First-principles data

At the DFT-PBEsol level, a W-for-In substitution in antiperovskite Sc₃InN (Pm-3m, No. 221) (substitution level 1/8) shows a density of states within about 0.4 eV of the Fermi level of 0.536 states/eV per atom.
According to vdW-DF-cx, a Pb-for-Li substitution in hexagonal lithium manganese borate (substitution level 1/6) (remark: not the ground state; doubtful: it includes the strain energy of another functional's geometry) has a substitution energy of 4.7 eV.
At the AM05 level, a Fe-for-Cr substitution in HfCrAs (P31m, No. 157) (substitution level 1/9) (remark: doubtful: it includes the strain energy of another functional's geometry) shows a substitution energy of -0.4 eV.
According to DFT-r2SCAN, LaY₃Lu₄O₁₂ (Pm, No. 6) has an onset of strong absorption (10 per μm) of 5.419 eV, a reflectance at 589 nm of 12.54 %, a refractive index at 589 nm of 2.097, an extinction coefficient at 589 nm of 0.000, a refractive index at 193 nm of 2.714 and an extinction coefficient at 193 nm of 0.756.
According to rVV10, an atomically thin sheet of Sc₄C₂F₃ (P-3m1, No. 164) (2 layers thick) has a work function of 4.0 eV.
At the DFT-HSE06 level, the (100) surface plane of Ir₄Co₅ (I4/mmm, No. 139) (7.7 Å thick film) (remark: doubtful: it includes the strain energy of another functional's geometry) shows a surface energy of 2.4 J/m².
According to DFT-HSE06, the (100) surface plane of Ti₃MoN₂ (C2/m, No. 12) (12.7 Å thick film) has a work function of 3.3 eV.
According to DFT-r2SCAN, a P-for-C substitution in La₂Ru₂CGe₂ (C2/m, No. 12) (substitution level 1/4) has a lattice constant a of 11.51 Å, a lattice constant b of 4.239 Å, a lattice constant c of 7.290 Å, a mean distance from the doped site to its 2 nearest neighbours of 2.151 Å and a change in volume per atom of 1.961 %.